Simulation summary

Within r2SCAN meta-GGA, Rb₂Hf₂O₅ (C2/m) is found to have a bulk modulus K of 62 GPa.
Within r²SCAN+rVV10, CsSi (I4₁/acd) is found to have a bulk modulus K of 18 GPa.
Within r2SCAN meta-GGA, LiZr₂Ta₃N₆ (P6₃/mcm) is found to have a bulk modulus K of 284 GPa.
Li₂PbHgTe₄ (I4̄2m) was studied in r²SCAN+rVV10, where its bulk modulus K equals 28 GPa.
Within r²SCAN+rVV10, TlZr₂AsSe₂ (P3̄m1) is found to have a bulk modulus K of 68 GPa.
Sr₃AlHfTaO₉ (P3m1) was studied in r2SCAN meta-GGA, where its bulk modulus K equals 179 GPa.
Within r2SCAN meta-GGA, CsCdAl₂As₃ (Ama2) is found to have a bulk modulus K of 52 GPa.
Cu₃Sb (I4̄3d) was studied in r2SCAN meta-GGA, where its bulk modulus K equals 81 GPa.
Within r²SCAN+rVV10, Pt₂Si (I4/mmm) is found to have a bulk modulus K of 236 GPa.
Within r²SCAN+rVV10, Ga2GeSiSe2 (R3m) is found to have a bulk modulus K of 40 GPa.
Within r2SCAN meta-GGA, Ag₃S₂O₇ (P1̄) is found to have a bulk modulus K of 24 GPa.
PtSnTe (Pca2₁) was studied in r²SCAN+rVV10, where its bulk modulus K equals 112 GPa.
BiGaWO₆ (P31c) was studied in r2SCAN meta-GGA, where its bulk modulus K equals 88 GPa.
Within r2SCAN meta-GGA, La₁₂Cu₁₁Sb₁₆ (P4̄) is found to have a bulk modulus K of 72 GPa.
Within r2SCAN meta-GGA, Hf₂Se (P6₃/mmc) is found to have a bulk modulus K of 124 GPa.
TiPt₆Sn (R3̄m) was studied in r2SCAN meta-GGA, where its bulk modulus K equals 237 GPa.